Computed values

1. ordered AlSb0.25As0.75 (Pmn21): DD-r²SCANH with spin-orbit coupling calculated band-gap energy 2.1 eV
2. Ga1 Lu1 O7 Sb1 Y1 (C2/c): HSE06 calculated band-gap energy 4.9 eV
3. CeCmO4 (P4/nmm): HSE06 calculated band-gap energy 0.0 eV
4. Cs6 Ge7 Pt7 (P-6): vdW-DF3-opt2 calculated band-gap energy 0.0 eV
5. Ge1 Te1 (Pnma): HSE06 calculated band-gap energy 0.5 eV [measured: Ge1 Te1 (R3m): optical gap 0.8 eV (crystalline, approximate absorption edge, probably Burstein-shifted above the true gap)]
6. CuInSiTe4 (I-4): HSE06 calculated band-gap energy 1.6 eV
7. As2 S3 (P31): r²SCAN+rVV10 calculated band-gap energy 1.6 eV [measured: As2 S3 (amorphous): optical gap 2.3 eV (absorption edge, glass)]
8. ordered Zr0.75Ti0.25O2 (I-42m): HSE06 calculated band-gap energy 5.1 eV
9. SiN2S3O14 (P321): HSE06 calculated band-gap energy 2.9 eV
10. Cs5 K1 O7 Ti2 (Pc): HSE06 calculated band-gap energy 4.9 eV
11. Ba1 Ge1 Sn1 (Pnma): r2SCAN calculated band-gap energy 0.4 eV
12. K3InSb2 (Ibam): HSE06 calculated band-gap energy 1.4 eV
13. Ba1 O7 P2 Pt1 (C2/c): HSE06 calculated band-gap energy 4.3 eV
14. CuAu-ordered CuInS2 (P-4m2): HSE06 calculated band-gap energy 1.1 eV [measured: CuInS2 (tetragonal, I-42d): band gap 1.5 eV (direct)]
15. Br1 H1 Mg1 O1 (P-3m1): HSE06 calculated band-gap energy 2.9 eV
16. Al6 O20 Si1 Te3 (Cmmm): HSE06 calculated band-gap energy 3.7 eV
17. ordered Sn0.125Ge0.5Si0.375 (I-42m): HSE06 calculated band-gap energy 1.0 eV
18. O4 Pb1 Sr3 (R3m): HSE06 calculated band-gap energy 2.9 eV
19. ordered Mg0.5Hg0.5Se (I-42d): HSE06 calculated band-gap energy 1.6 eV
20. ordered In0.5Ga0.5F3 (R-3): r2SCAN calculated band-gap energy 5.5 eV
21. In2 O7 Si2 (P21/c): r²SCANh calculated band-gap energy 4.3 eV
22. Al7O3(PO4)5 (P1): HSE06 calculated band-gap energy 7.2 eV
23. S3 Sb1 Sc1 (Pnma): HSE06 calculated band-gap energy 2.2 eV
24. ordered Hf0.875Zr0.125O2 (P1): HSE06 calculated band-gap energy 5.9 eV